low-density a-InGaZnO4 model with ρ = 4.75 g·cm⁻³, In atom (bonded to 5 O; 3.85 Å from the defect) at interstitial H (charge -1; as H on metal; nearest metals Ga at 1.7 Å, Zn at 1.7 Å, Zn at 3.4 Å, In at 3.6 Å and Zn at 3.6 Å); r2SCAN (remark: not checked against measurements; a learned potential made the glass; usually not the lowest form at this charge; without the cell's charged background, about 0.2 eV higher per unit of positive charge; with the core hole its sign may differ); initial-state In 1s binding-energy shift (relative to its element's mean in the defect-free film) -0.57 eV; initial-state In 1s binding-energy shift (relative to the same atom without the defect) -0.18 eV